First-principles data

RhPd3ZnIn3 (P4/nmm) / RPBE / RPBE-calculated hydrogen adsorption energy ΔE_H* -0.35 eV
monoclinic Ag2As7In8Te3 (010) surface (C2), slab: large / RPBE / RPBE-calculated hydrogen adsorption energy ΔE_H* -0.48 eV / RPBE-calculated chlorine adsorption energy ΔE_Cl* -0.35 eV / difference in energy of adsorption (H minus Cl) at the GGA-RPBE level -0.14 eV
trigonal Ga2Zn7 (2-1-11) surface (P-31m) / RPBE (remark: relaxed again to a volume 11% larger than its try's) / RPBE-calculated hydrogen adsorption energy ΔE_H* 0.51 eV / RPBE Ead(OH) 0.10 eV / energy of adsorption of H minus that of OH using the Hammer–Hansen–Nørskov revised PBE (RPBE) functional 0.41 eV
KSrRh3PtBi4 (P4/nmm), (001) surface / RPBE (remark: relaxed again to a volume 10% larger than its try's) / RPBE-calculated hydrogen adsorption energy ΔE_H* 0.20 eV / RPBE-calculated sulfur adsorption energy ΔE_S* -0.30 eV / difference in energy of adsorption (H minus S) at the GGA-RPBE level 0.49 eV